First-principles data

When Gd$_2$InOSc (P4/mmm, tetragonal) is calculated with SevenNet-l3i5 (machine-learned potential) (remark: not the ground state; without LO-TO splitting), the top optical phonon is 293 cm⁻¹. When GeSiO4 (Cmmm) (at 9 GPa) is calculated with r²SCAN (remark: without LO-TO splitting), the top optical phonon is 946 cm⁻¹. We ran SevenNet-0 (machine-learned potential) on AgLaPd$_2$Pt$_2$ (Imm2, orthorhombic) (remark: without LO-TO splitting) and found that its top optical phonon is 237 cm⁻¹. When Bi$_2$O$_2$Te (I4/mmm, tetragonal) (+0.8% (001) biaxial strain) is calculated with r²SCAN (remark: without LO-TO splitting), the top optical phonon is 382 cm⁻¹. We ran PBEsol on CuInS$_4$Si (I$\bar{4}$, tetragonal) (remark: without LO-TO splitting) and found that its top optical phonon is 515 cm⁻¹. We ran MACE-MPA-0 (machine-learned potential) on BBrCd$_2$ClCsO$_3$ (R3, rhombohedral) (remark: without LO-TO splitting) and found that its top optical phonon is 1175 cm⁻¹. We ran r²SCAN on Cd4HgS5 (I-4m2) (remark: without LO-TO splitting) and found that its top optical phonon is 289 cm⁻¹. We ran PBEsol on CsKZrF6 (P312) (-4.5% biaxial strain in the (10-10) plane, other dimensions held) (remark: without LO-TO splitting) and found that its top optical phonon is 573 cm⁻¹. When ordered GaSn$_{0.5}$Ge$_{0.5}$Se (R3m, rhombohedral) is calculated with r2SCAN+rVV10 (remark: without LO-TO splitting), the top optical phonon is 288 cm⁻¹. We ran PET-OMat-S (machine-learned potential) on MoN$_6$W$_5$ (P$\bar{6}$2m, hexagonal) (remark: without LO-TO splitting) and found that its top optical phonon is 582 cm⁻¹. We ran MACE-MPA-0 (machine-learned potential) on InTi$_3$ (I4/mmm, tetragonal) (under uniaxial strain of +1% in the [001] direction) (remark: without LO-TO splitting) and found that its top optical phonon is 195 cm⁻¹. We ran HSE06 on AuF$_6$Fe (R$\bar{3}$, rhombohedral) (constrained to the RuAuF$_6$ lattice) (remark: doubtful; without LO-TO splitting) and found that its top optical phonon is 493 cm⁻¹. When Ga2NP (P3m1) (on the lattice of Ga2NAs) is calculated with PBEsol (remark: without LO-TO splitting), the top optical phonon is 574 cm⁻¹. We ran PBEsol on CsNa$_2$Sc$_3$Se$_6$ (Cm, monoclinic) (remark: without LO-TO splitting) and found that its top optical phonon is 281 cm⁻¹. We ran PET-MAD-S 1.6 (machine-learned potential) on CaGaIr$_2$Y (Imm2, orthorhombic) (remark: without LO-TO splitting) and found that its top optical phonon is 228 cm⁻¹. We ran r²SCAN on Ba$_4$Ge$_3$O$_{10}$ (I4/mmm, tetragonal) (under uniaxial strain of +1.5% in the [110] direction) (remark: without LO-TO splitting) and found that its top optical phonon is 613 cm⁻¹.